Task: estimate the GFN1-xTB (tight binding) result for Al₂In₅NP₆ [No. 8].
Answer: arithmetic mean of the Voigt and Reuss shear moduli 28.17 GPa, Young's modulus E in the Hill approximation 74.46 GPa, ν_VRH 0.322 and empirically estimated Vickers hardness 4.253 GPa

Q: What does r2SCAN give for a film with its surfaces parallel to the (112̄0) planes of CuSr (about 8 Å thick, with Ag for the outermost Cu)?
A: The density of states N(E) averaged over approximately E_F ± 0.2 eV is 0.591 states/eV per atom.